compound; space group; system; theory; remark; result
Zr₇C₂N₅; P1̄; O_N (site 1 of 3), on 1 of 10 sublattice sites; HSE06; -; density of states within about 0.4 eV of the Fermi level 0.247 states/eV per atom
SnSi₃; P3m1; V_Si (q = 0) (site 5 of 9), 48-atom host supercell; BEEF-vdW; -; density of states within about 0.4 eV of the Fermi level 0.131 states/eV per atom
CrMo₅Ge₂; P4̄m2; -; OFR2; -; density of states within about 0.4 eV of the Fermi level 0.575 states/eV per atom
Pt₃Ag₂; R3̄m; -; BEEF-vdW; -; density of states within about 0.4 eV of the Fermi level 0.815 states/eV per atom
LaCuO₃; R3̄c; -; r²SCAN; -; density of states within about 0.4 eV of the Fermi level 0.242 states/eV per atom
TaWSSe₃; P6̄m2; Bi_Ta, on 1 of 6 sublattice sites; r²SCAN; -; density of states within about 0.4 eV of the Fermi level 0.315 states/eV per atom
ZrTi3N; Pm-3m; neutral Ti vacancy, 40-atom cell; r²SCAN; -; density of states within about 0.4 eV of the Fermi level 0.965 states/eV per atom
Ru₃Mo₃Ni₂; P4mm; -; r2SCAN+rVV10; -; density of states within about 0.4 eV of the Fermi level 0.802 states/eV per atom
La₄Si₃; I4̄3d; -; r²SCAN; -; density of states within about 0.4 eV of the Fermi level 0.434 states/eV per atom
Cr3Si-type Mo₃Al; -; -; AM05; -; density of states within about 0.4 eV of the Fermi level 0.427 states/eV per atom
Nb₅Te₄; I4/m; Mn_Nb (7-fold site), on 1 of 15 sublattice sites; HSE06; -; "density of states within about 0.4 eV of the Fermi level 0.286 states/eV per atom; spin polarisation near the Fermi level -15.95 %; net spin moment of the cell 3.067 μB; largest spin moment on one atom 4.385 μB"
ZnNbF6; P312; -; r2SCAN+D3(BJ); -; density of states within about 0.4 eV of the Fermi level 0.959 states/eV per atom
Hf2Zr2MoC5; R3m; -; HSE06; -; density of states within about 0.4 eV of the Fermi level 0.163 states/eV per atom
WC-type NbN; P-6m2; Fe substituting for Nb, 1 in 18; HSE12s; -; "density of states within about 0.4 eV of the Fermi level 0.080 states/eV per atom; spin polarisation near the Fermi level 42.67 %; net spin moment of the cell 2.95 μB; largest spin moment on one atom 3.588 μB"
LaN₂; I4/mmm; C_N, doped with 2.5% carbon; PBEsol; -; density of states within about 0.4 eV of the Fermi level 0.558 states/eV per atom
SrCa2ZnN; P4/mmm; -; r2SCAN+SOC; -; density of states within about 0.4 eV of the Fermi level 0.649 states/eV per atom
Zr2PtAu3; P4mm; Hf substituting for Zr (next to 6 Au and 4 Pt), 1 in 8; mBEEF; -; density of states within about 0.4 eV of the Fermi level 0.346 states/eV per atom
Ir₅In₃; Cmmm; Zn_In (next to 2 In and 10 Ir), doped with 8.33% zinc; HISS; -; density of states within about 0.4 eV of the Fermi level 0.422 states/eV per atom
Ta₂MoZn; P4/mmm; V_Zn (q = 0), 32-atom host supercell; PBEsol; -; density of states within about 0.4 eV of the Fermi level 0.556 states/eV per atom
Co₅NiCu₂; Pmm2; -; HISS; doubtful: the cells may be in different spin or electronic states, so their differences needn't come from the stated change; "density of states within about 0.4 eV of the Fermi level 0.205 states/eV per atom; spin polarisation near the Fermi level -0.98 %; largest spin moment on one atom 2.222 μB"
La2CuO4; Cmce; F substituting for O (6-fold site), 1 in 16; r²SCAN; -; density of states within about 0.4 eV of the Fermi level 0.115 states/eV per atom
Y₁₀In₃Te₃; P6̄2m; Se_Te, on 1 of 6 sublattice sites; TASK; -; density of states within about 0.4 eV of the Fermi level 0.565 states/eV per atom
B1 tantalum monocarbide; -; Na_Ta, on 1 of 27 sublattice sites; HSE06; -; density of states within about 0.4 eV of the Fermi level 0.225 states/eV per atom
Sc₃Au₂AlZn₃; Cm; -; HISS+SOC; -; density of states within about 0.4 eV of the Fermi level 0.334 states/eV per atom